Simulation summary

LDA gives NbMoS3Se (P3m1) (+1.5% uniaxial strain along [11-20]) a volume of 18.2 Å³/atom.

HSE06 predicts that InAl2 (C2/m) (remark: doubtful: it relaxed to a cell whose proportions differ from the given one's by over 8%) has a volume of 19.9 Å³/atom.